DFT results

H-terminated Si(100)-(2×1) (initially one H per dimer atom) with 6.8 H atoms per nm² replaced by I, recoil ejection of I from the surface, kick along the outward normal to the I atom, which has 1 I-Si bond to the surface and is outermost, 1.18 nm² cell at 0 K, one trajectory after a recoil of 3.732 eV
functional: r²SCAN molecular dynamics
magnetic moment from the spin density inside the I's atomic spheres at a simulation time of 23.62 fs: 0.00 Bohr magnetons
magnetic moment from the spin density inside the I's atomic spheres at a simulation time of 47.47 fs: 0.00 Bohr magnetons
magnetic moment from the spin density inside the I's atomic spheres at a simulation time of 79.26 fs: 0.00 Bohr magnetons
magnetic moment from the spin density inside the I's atomic spheres at a simulation time of 122.98 fs: 0.37 Bohr magnetons
magnetic moment from the spin density inside the I's atomic spheres at a simulation time of 174.65 fs: 0.41 Bohr magnetons